Computed values

3R-MoSe₂ (R3m) | LDA (VWN) | orientationally averaged effective hole mass (harmonic average) 0.893 mₑ; vs experiment: MoSe2 (phase not stated): hole mass 0.75 m_e (monolayer, spin-resolved, heavier of two spin-split valence bands)
InS, sheet, +1.5% uniaxial strain in its plane, at right angles to a shortest lattice vector | TPSS (remark: doubtful) | orientationally averaged effective hole mass (harmonic average) 3.361 mₑ
SnSi₅ (Imm2) | WC (remark: doubtful: the gap is so narrow that the bands may be inverted) | orientationally averaged effective hole mass (harmonic average) 0.190 mₑ
ordered Ga₀.₅In₁.₅O₃ (Pm), +3% strain along [100], no Poisson relaxation | optB88-vdW (remark: doubtful) | orientationally averaged effective hole mass (harmonic average) 2.047 mₑ
rutile (TiO₂) | rev-vdW-DF2 | orientationally averaged effective hole mass (harmonic average) 2.802 mₑ; vs experiment: TiO2 (anatase, I41/amd): hole mass 0.8 m_e (298 K)
ordered Ge₀.₁₈₇₅Si₀.₈₁₂₅ (Cm), under uniaxial strain of -2% in the [100] direction | GFN1-xTB (tight binding) (remark: doubtful: the gap is so narrow that the bands may be inverted) | orientationally averaged effective hole mass (harmonic average) 0.271 mₑ
Pb2HfSnO6 (Pmm2), -0.8% uniaxial strain along [100] | DFT-PBEsol | orientationally averaged effective hole mass (harmonic average) 0.626 mₑ | E_strained − E_unstrained 0.694 meV per atom | σ (uniaxial, tension positive) -1.819 GPa
Mg2SnSiO6 (R3) | DFT (r2SCAN) (remark: doubtful) | orientationally averaged effective hole mass (harmonic average) 2.094 mₑ
MgCdPb₂O₄ (P4mm) | r2SCAN+rVV10 (remark: doubtful) | orientationally averaged effective hole mass (harmonic average) 1.039 mₑ
γ-InSe | PBE+D3(BJ) | orientationally averaged effective hole mass (harmonic average) 0.104 mₑ; vs experiment: hole mass 0.73 m_e (γ, in the basal plane, photoluminescence)
Ta₃NbN₄O₄ (Cm), -2% (100) biaxial strain | GLLB-SC (remark: doubtful) | orientationally averaged effective hole mass (harmonic average) 1.367 mₑ
BaCaSn₂O₆ (Pm) | DFT (r2SCAN) (remark: doubtful) | orientationally averaged effective hole mass (harmonic average) 1.192 mₑ
Sc₃InAlN₅ (Cm) | DFT-PBE | orientationally averaged effective hole mass (harmonic average) 0.520 mₑ
SnPtS₄ (C2/m), +1.5% (001) biaxial strain | PBE+D3(BJ) (remark: doubtful) | orientationally averaged effective hole mass (harmonic average) 0.727 mₑ
MgZnGe₂O₆ (R3) | DFT (LDA) | orientationally averaged effective hole mass (harmonic average) 2.092 mₑ
HfPtSi (F4̄3m) | revPBE | orientationally averaged effective hole mass (harmonic average) 0.417 mₑ
In2SiGeO7 (Cm) | DFT-PBEsol (remark: doubtful) | orientationally averaged effective hole mass (harmonic average) 2.344 mₑ
SiC (P3m1), under an applied pressure of 1.5 GPa | DFT-PBE | orientationally averaged effective hole mass (harmonic average) 0.567 mₑ; vs experiment: SiC (6H, P63mc) at ambient pressure: hole mass 1 m_e (single overall value)
ordered W₀.₂₅Mo₀.₇₅O₃ (Pm), -0.5% (001) biaxial strain | DFT-PBE | orientationally averaged effective hole mass (harmonic average) 1.745 mₑ
ordered Ge₀.₂₅Si₀.₇₅ (R3m), under uniaxial strain of +1.2% in the [0001] direction | GFN1-xTB (tight binding) (remark: doubtful: the gap is so narrow that the bands may be inverted) | orientationally averaged effective hole mass (harmonic average) 0.288 mₑ
ordered Ge₀.₂₅Si₀.₇₅O₂ (Immm) | r2SCAN+rVV10 | orientationally averaged effective hole mass (harmonic average) 1.264 mₑ
Ti₂Si₃C₅ (R3m), +1.6% strain along [11̄00], no Poisson relaxation | DFT (r2SCAN) | orientationally averaged effective hole mass (harmonic average) 0.726 mₑ | E_strained − E_unstrained 3.347 meV per atom | σ (uniaxial, tension positive) 5.967 GPa
CsInNb₂O₇ (P4/mmm) | DFT (r2SCAN) (remark: doubtful) | orientationally averaged effective hole mass (harmonic average) 2.432 mₑ
TiZrSi₂O₈ (I4̄m2), in the HfZrSi₂O₈ lattice | DFT-PBE | orientationally averaged effective hole mass (harmonic average) 2.342 mₑ
YInN₂ (P4/nmm) | DFT (r2SCAN) | orientationally averaged effective hole mass (harmonic average) 0.708 mₑ
Sc3Al2BN6 (P3m1) | DFT (r2SCAN) | orientationally averaged effective hole mass (harmonic average) 1.817 mₑ
Li2SnWS6 (R3) | DFT-PBEsol | orientationally averaged effective hole mass (harmonic average) 0.424 mₑ
BaCaZr2O6 (Cmmm) | DFT-PBE | orientationally averaged effective hole mass (harmonic average) 1.278 mₑ
vacancy-ordered double perovskite Cs₂SnBr₆ | revPBE (remark: doubtful) | orientationally averaged effective hole mass (harmonic average) 2.249 mₑ
Mg₄Bi₂BrCl (P2/m) | DFT (r2SCAN) (remark: doubtful: the cells may differ in a second way, such as a distortion that only some of them made, so their differences needn't come from the stated change) | orientationally averaged effective hole mass (harmonic average) 0.169 mₑ
Sr2TiSnO6 (P4mm), +2.25% biaxial strain in the (001) plane, other dimensions held | DFT (LDA) (remark: doubtful) | orientationally averaged effective hole mass (harmonic average) 1.115 mₑ
Na₂Ca₃Te₄ (P4̄3m) | DFT (LDA) (remark: doubtful) | orientationally averaged effective hole mass (harmonic average) 8.116 mₑ